Computed values

Crystal & Space group & System & Theory & net spin moment [μB/atom] \\
\hline
Ti$_{3}$WRu$_{3}$Co & P4mm & - & TM & 0.24 \\
Sc$_{4}$RuCo & P4/mmm & biaxially strained by +1.5% in the (001) plane & mTASK & 0.17 \\